Computed values

We ran PBEsol on scandium orthotantalate in #14 (on the lattice of YTaO4) and found that its average electron effective mass is 0.69 m_e.

When 2H delafossite CuYO<sub>2</sub> is calculated with r2SCAN+rVV10, the average electron effective mass is 0.75 m_e.

When a free-standing 2D crystal of ZrSSe (-0.8% biaxial strain in its plane) is calculated with WC+SOC, the average electron effective mass is 0.37 m_e.

When ScIn<sub>3</sub>O<sub>6</sub> in #146 is calculated with PBEsol, the average electron effective mass is 0.25 m_e.

We ran rev-vdW-DF2 on ScPtSb in F-43m (on the lattice of ScNiSb) and found that its average electron effective mass is 1.12 m_e.

We ran r2SCAN+D3(BJ) on Sc3Ga2AlN6 in Cm (at 12 GPa) and found that its average electron effective mass is 0.71 m_e.

We ran PBEsol on β-YDS in #12 and found that its average electron effective mass is 0.50 m_e.

When tungstenite (tungsten disulphide) in #194 (-2.25% uniaxial strain along [11-20]) is calculated with rVV10 (remark: doubtful), the average electron effective mass is 0.54 m_e.

We ran r2SCAN on SrMgO<sub>4</sub> in #97 and found that its average electron effective mass is 0.87 m_e.

We ran WC on SiO2 in I-4m2 (+1.5% biaxial strain in the (100) plane, other dimensions held) and found that its average electron effective mass is 0.82 m_e. When SiO2 (amorphous) is measured, the electron mass is 0.5 m_e (film, tunnelling effective mass, thermally grown thin oxide, Fowler-Nordheim tunnelling).

When wurtzite cadmium(II) selenide (at 2 GPa) is calculated with PBEsol, the average electron effective mass is 0.06 m_e. In experiments on CdSe (P63mc) at ambient pressure, the electron mass is 0.13 m_e (at Γ).

We ran PBE on Ga<sub>2</sub>AlP<sub>2</sub>As in #119 and found that its average electron effective mass is 0.11 m_e.

We ran PBEsol on cubic disodium tungstate (-4.5% uniaxial strain along [111], other dimensions held) and found that its average electron effective mass is 0.52 m_e.

We ran PBE on ZnPbTe<sub>2</sub> in #186 and found that its average electron effective mass is 0.34 m_e.

When SiGe5N8 in I-4 (-2% biaxial strain in the (001) plane) is calculated with r2SCAN, the average electron effective mass is 0.25 m_e.

When PtZnSr<sub>3</sub>O<sub>6</sub> in #167 is calculated with PBE (remark: doubtful), the average electron effective mass is 0.41 m_e.

We ran PBEsol on TaNO in #12 and found that its average electron effective mass is 1.12 m_e.

When AlGa<sub>5</sub>P<sub>6</sub> in #8 is calculated with PBE (remark: doubtful), the average electron effective mass is 0.16 m_e.

We ran PBE on Bi2TaSbO8 in Cm and found that its average electron effective mass is 1.00 m_e.

We ran PBE+D3(BJ) on HfSSe in #156 (+3% biaxial strain in the (0001) plane) and found that its average electron effective mass is 0.61 m_e.

We ran r2SCAN on Sn<sub>2</sub>CdO<sub>3</sub> in #12 (-1.2% uniaxial strain along [010]) and found that its average electron effective mass is 0.42 m_e.

When ZnCdGeSiO6 in R3 is calculated with r2SCAN, the average electron effective mass is 0.28 m_e.

When IrFeSr<sub>3</sub>O<sub>6</sub> in #167 is calculated with PBEsol (remark: doubtful: the gap is so narrow that the bands may be inverted), the average electron effective mass is 0.48 m_e.

When silver tantalate in #167 (+1.5% uniaxial strain along [1-100]) is calculated with LDA (remark: doubtful), the average electron effective mass is 0.44 m_e.

We ran r2SCAN on Hf<sub>2</sub>PbBaO<sub>6</sub> in #107 and found that its average electron effective mass is 0.44 m_e.

When Rb3ZnCl5 in I4/mcm is calculated with PBEsol, the average electron effective mass is 0.42 m_e.

We ran rev-vdW-DF2 on Mo<sub>3</sub>WSe<sub>8</sub> in #187 and found that its average electron effective mass is 0.56 m_e.

We ran RPBE on HfSiC<sub>2</sub> in #156 (remark: doubtful) and found that its average electron effective mass is 0.67 m_e.

When TiZrSrBaO<sub>6</sub> in #84 is calculated with PBEsol, the average electron effective mass is 0.59 m_e.

When natisite-type lithium titanosilicate (+1.5% biaxial strain in the (001) plane, other dimensions held) is calculated with PBEsol, the average electron effective mass is 2.14 m_e.

We ran r2SCAN+D3(BJ) on ZnMg<sub>6</sub>S<sub>7</sub> in #166 (+2% uniaxial strain along [0001], other dimensions held) and found that its average electron effective mass is 0.44 m_e.

When SnTiBa<sub>2</sub>O<sub>6</sub> in #99 (+1% biaxial strain in the (001) plane, other dimensions held) is calculated with PBE, the average electron effective mass is 0.50 m_e.